BEEF-vdW run on ordered PtSe₁.₆Te₀.₄ in No. 2, substitutional Sb impurity at the Se site (Sb_Se) (site 1 of 4), 1 in 16 finished: density of states within about 0.4 eV of the Fermi level = 0.270 states/eV per atom
PBEsol run on YHfCo₄ in No. 216, substitutional Lu impurity at the Y site (Lu_Y), 1 in 4 finished: density of states within about 0.4 eV of the Fermi level = 1.243 states/eV per atom, spin polarisation near the Fermi level = -37.94 %, largest spin moment on one atom = 0.839 μB
PBEsol run on Nb₂Mn₃Ge in No. 166, substitutional Ta impurity at the Nb site (Ta_Nb), 12.5% Ta finished: density of states within about 0.4 eV of the Fermi level = 1.046 states/eV per atom, spin polarisation near the Fermi level = 43.44 %, net spin moment of the cell = 11.16 μB, largest spin moment on one atom = 1.073 μB
PBEsol run on ordered Zr₀.₂₅Ti₀.₇₅CoNiZn in No. 23 finished: density of states within about 0.4 eV of the Fermi level = 0.622 states/eV per atom